{"compound": "Pca2_1 ZrO₂ (010) slab in vacuum (6 cation layers)", "system": "polarization along c, chlorine substituted for oxygen 2:1 on both surfaces, 1 O replaced per surface per 27 Å² cell", "method": "HSE06 on r2SCAN+rVV10 geometries", "remark": "not checked against measurements; the k-mesh can miss a band edge", "mean ionization potential (IP) of the top and bottom surfaces [eV]": 8.47, "mean electron affinity of the two faces [eV]": 4.25, "calculated bandgap (counting any surface states) [eV]": 4.22}
{"compound": "Pca2_1 HfO₂ (010) slab in vacuum (6 cation layers)", "system": "polar direction c, at the film's own equilibrium in-plane lattice, areas of the bulk-truncated cell, no surface passivation", "method": "HSE06 on r2SCAN+rVV10 geometries", "remark": "not checked against measurements; the k-mesh can miss a band edge", "mean ionization potential (IP) of the top and bottom surfaces [eV]": 8.21, "mean electron affinity of the two faces [eV]": 2.84, "calculated bandgap (counting any surface states) [eV]": 5.37}